Calculations on Sn substituting for Bi in a sheet of CuZnBi (1 in 8) with HSE06 (remark: doubtful) yield a work function of 4.10 eV.
With HSE12s, we obtain for the (11-20) rhombohedral ordered LaIn0.25Ga0.75 surface (R-3m) (13.3 Å film) (remark: doubtful: the cell's symmetry or starting geometry may have kept it from a lower structure) a work function of 3.12 eV.
Calculations on Ge2TeSSe2 (P21) with rev-vdW-DF2 (remark: doubtful: the cell and its end members may not have kept one structure) yield an energy of mixing from GeSSe and GeTeSe in the P21/c structure of 11.31 meV/atom.
With rev-vdW-DF2, we obtain for Ga_Mo in Cr3Si-type Mo3Pt (1 in 24) a density of states within about 0.4 eV of the Fermi level of 0.965 states/eV per atom.
With PBEsol, we obtain for neutral V_C in orthorhombic GeSi4C (Imm2) (30-atom cell) a density of states within about 0.4 eV of the Fermi level of 0.190 states/eV per atom.
With BEEF-vdW, we obtain for the (100) surface of AuAg4In (Cmmm) (4.1 Å film) (remark: doubtful) a density of states within about 0.2 eV of the Fermi level of 0.428 states/eV per atom.
Calculations on the (11-20) surface of SnSi3CGe3 (R3m) (7.6 Å film) with HSE06 (remark: doubtful: this k-mesh is coarse for a metal) yield an ionization energy of 4.96 eV.
Calculations on Sn_P (next to 2 Al and 2 B) in orthorhombic Al3BP3As (Pmm2) (1 in 12) with HSE06 yield a lattice constant a of 3.743 Å, a lattice constant b of 7.457 Å, a lattice constant c of 5.440 Å, a mean distance from the doped site to its 4 nearest neighbours of 2.489 Å and a change in volume per atom of 2.349 %.
Calculations on a (0001) surface slab of Ag3Cu (about 9 Å thick, with Zn for the outermost Ag) with r2SCAN (remark: doubtful) yield a work function of 4.53 eV.
Calculations on CsNa2TaSe2S2 (Fmm2) with WC (remark: doubtful: it includes the strain energy of another functional's geometry) yield a formation energy of -1.10 eV/atom.
Calculations on the (100) surface of Na5HCl4 (I4/mmm) (3.9 Å film) with HISS (remark: doubtful: it includes the strain energy of another functional's geometry) yield a surface energy of 0.28 J/m2.
With HISS, we obtain for the (100) surface of Li2EuGeS4 (I-42m) (9.7 Å film) a largest spin moment on one atom of 6.941 μB.
With TM, we obtain for the (010) orthorhombic Y2PdGe surface (Amm2) (7.7 Å film) a work function of 3.41 eV.
Calculations on Ge5SeS5 (P1) with PET-OMat-S (machine-learned potential) yield a transverse speed of sound in a polycrystal of 2.257 km/s and an elastic Debye temperature of 268.2 K.
Calculations on Ag21Al2Sn (Immm) with PBEsol yield a density of 10.08 g/cm³, a mean distance to the nearest neighbour of 2.830 Å, a lattice constant a of 5.757 Å, a lattice constant b of 8.092 Å, a lattice constant c of 17.24 Å and a mean distance from Al to its 12 nearest neighbours of 2.846 Å.
Calculations on Sb_Bi (site 2 of 2) in rhombohedral Sr3BiO6 (R-3) (1 in 4) with PET-OMat-S (machine-learned potential) yield a substitution energy of -2.42 eV.